diffusion of chlorine along the Σ3 (111)[1-10] symmetrical tilt grain boundary in body-centered cubic tungsten by r2SCAN meta-GGA (remark: this method missed its lab check) => Em(Cl_i) along [1-10], interstitial or interstitialcy 1.67 eV, Em(Cl_i) along [11-2], interstitial or interstitialcy 1.67 eV